[PBEsol] CsPN2 [Fd-3m] (remark: doubtful): reciprocal of the direction-averaged inverse hole effective mass = 0.687 m₀
[TASK] B5N3PAs [Imm2] (remark: doubtful): reciprocal of the direction-averaged inverse hole effective mass = 0.268 m₀
[SOGGA] CaZrTi2O7 [C2]: reciprocal of the direction-averaged inverse hole effective mass = 2.126 m₀
[rMS-RPBEl] ordered CsLaS0.5Se1.5 [P3m1]: reciprocal of the direction-averaged inverse hole effective mass = 0.950 m₀
[r²SCAN] BaPbHf2O6 [Imm2]: reciprocal of the direction-averaged inverse hole effective mass = 1.194 m₀
[r²SCAN] ordered Cs0.5Rb0.5KS [P4mm]: reciprocal of the direction-averaged inverse hole effective mass = 1.831 m₀
[r²SCAN] Cs2KIrBr6 [Fm-3m]: reciprocal of the direction-averaged inverse hole effective mass = 2.772 m₀
[LDA] BaHfP2O8 [P-3m1] (remark: doubtful): reciprocal of the direction-averaged inverse hole effective mass = 1.881 m₀
[r²SCAN] RbTaSe2 [P-6m2]: reciprocal of the direction-averaged inverse hole effective mass = 0.569 m₀
[r2SCAN+D3(BJ)-ATM] RbGeSbBr6 [P312] (remark: doubtful): reciprocal of the direction-averaged inverse hole effective mass = 5.361 m₀
[r2SCAN+D3(BJ)-ATM] Ba4SnGe3O12 [P1]: reciprocal of the direction-averaged inverse hole effective mass = 3.094 m₀
[LDA] ordered PbSe0.8Te0.2 [R3m] (remark: doubtful: the gap is so narrow that the bands may be inverted): reciprocal of the direction-averaged inverse hole effective mass = 0.427 m₀
[r2SCAN+D3(BJ)-ATM] SrInO6I [P312]: reciprocal of the direction-averaged inverse hole effective mass = 4.682 m₀
[WC] ordered HgSi0.5Ge0.5P2 [I-4]: reciprocal of the direction-averaged inverse hole effective mass = 0.132 m₀
[PBEsol] Cs2B2ZrO6 [R-3m] (remark: doubtful: it relaxed to a cell whose proportions differ from the given one's by over 8%): reciprocal of the direction-averaged inverse hole effective mass = 1.679 m₀, Voigt–Reuss–Hill shear modulus = 33.12 GPa, Hill-averaged Young's modulus = 79.97 GPa, elastic stiffness constant C11 = 196.0 GPa, elastic stiffness constant C12 = 56.75 GPa
[LDA] YScO2H2 [P-4m2]: reciprocal of the direction-averaged inverse hole effective mass = 1.690 m₀
[r²SCAN] Lu2Zr2S7 [Fd-3m] (remark: doubtful): reciprocal of the direction-averaged inverse hole effective mass = 0.501 m₀
[r²SCAN] NaSc2BiO6 [R3] (remark: doubtful): reciprocal of the direction-averaged inverse hole effective mass = 4.949 m₀
[TASK] CuAl2SbSe2 [I-4m2]: reciprocal of the direction-averaged inverse hole effective mass = 0.457 m₀
[HISS] VFe4AlSi2 [R-3m] (remark: doubtful): reciprocal of the direction-averaged inverse hole effective mass = 1.119 m₀
[mBEEF] YInS2 [P6_3/mmc]: reciprocal of the direction-averaged inverse hole effective mass = 0.348 m₀
[TASK] ordered Sn0.5Si0.5O2 [P2/c] (remark: doubtful): reciprocal of the direction-averaged inverse hole effective mass = 2.177 m₀
[r²SCAN] Ba2Ga4Te3Se5 [Pm]: reciprocal of the direction-averaged inverse hole effective mass = 0.753 m₀, highest Gamma-point phonon wavenumber of the calculated cell = 270.0 cm^-1, ΔE_mix vs. Cccm BaGa2Te4 and Cccm BaGa2Se4 = 12.55 meV atom⁻¹
[SCAN] Ba2Sr2P2O [I4/mmm]: reciprocal of the direction-averaged inverse hole effective mass = 0.358 m₀